We ran PBE on CoIrNi2Cu4 (space group Pm) (1 + 1 superlattice) and found that its density of states within about 0.4 eV of the Fermi level is 0.966 states/eV per atom, its spin polarisation near the Fermi level is -37.54 % and its largest spin moment on one atom is 1.483 μB.
When VSiC2 (space group P6_3mc) is calculated with PBE, the density of states within about 0.4 eV of the Fermi level is 0.542 states/eV per atom.
We ran PBEsol on V4Ga2PN (space group P-6m2) (superlattice with 2/2 periodicity) and found that its density of states within about 0.4 eV of the Fermi level is 0.825 states/eV per atom.
We ran PBEsol on InSn (space group P3m1) (superlattice with 4/4 periodicity) and found that its density of states within about 0.4 eV of the Fermi level is 0.507 states/eV per atom.
We ran PBEsol on FeNiB2 (space group Amm2) and found that its density of states within about 0.4 eV of the Fermi level is 0.457 states/eV per atom, its spin polarisation near the Fermi level is -4.85 % and its largest spin moment on one atom is 0.933 μB.
We ran RPBE on NiCuIn (space group P3m1) and found that its density of states within about 0.4 eV of the Fermi level is 0.623 states/eV per atom.
We ran LDA on PtNiGe2 (space group Pmn2_1) and found that its density of states within about 0.4 eV of the Fermi level is 0.314 states/eV per atom.
When ZrWN2 (space group P-6m2) (superlattice with 2/2 periodicity) is calculated with PBEsol, the density of states within about 0.4 eV of the Fermi level is 0.354 states/eV per atom.
When ZrTiNb2Si4 (space group Pmmm) (superlattice with 1/1 periodicity) is calculated with PBE, the density of states within about 0.4 eV of the Fermi level is 0.505 states/eV per atom.
When HfTiSe2Te2 (space group P3m1) is calculated with r2SCAN (remark: doubtful), the density of states within about 0.4 eV of the Fermi level is 0.240 states/eV per atom.
We ran PBE on YScIn (space group P3m1) (2 + 2 superlattice) (remark: doubtful) and found that its density of states within about 0.4 eV of the Fermi level is 1.113 states/eV per atom.
When Pd2SiGe (space group Pmc2_1) (superlattice with 3/3 periodicity) is calculated with PBEsol, the density of states within about 0.4 eV of the Fermi level is 0.259 states/eV per atom.
We ran r2SCAN+rVV10 on Co6NiPd (space group Pmm2) (superlattice with 1/1 periodicity) and found that its density of states within about 0.4 eV of the Fermi level is 0.825 states/eV per atom, its spin polarisation near the Fermi level is -69.15 % and its largest spin moment on one atom is 1.893 μB.
We ran r2SCAN on HfZrN2 (space group C2/m) and found that its density of states within about 0.4 eV of the Fermi level is 0.302 states/eV per atom.
When FeCoB2 (space group Pmn21) is calculated with TPSS, the density of states within about 0.4 eV of the Fermi level is 0.624 states/eV per atom and the largest spin moment on one atom is 1.325 μB.
We ran r2SCAN on ZrTiMo2N4 (space group Pmm2) (superlattice with 1/1 periodicity) and found that its density of states within about 0.4 eV of the Fermi level is 0.491 states/eV per atom.
We ran vdW-DF-cx on TaAgS2 (space group P6_3mc) and found that its density of states within about 0.4 eV of the Fermi level is 0.157 states/eV per atom.
We ran MS2 on MnP-type platinum monogermanide and found that its density of states within about 0.4 eV of the Fermi level is 0.281 states/eV per atom.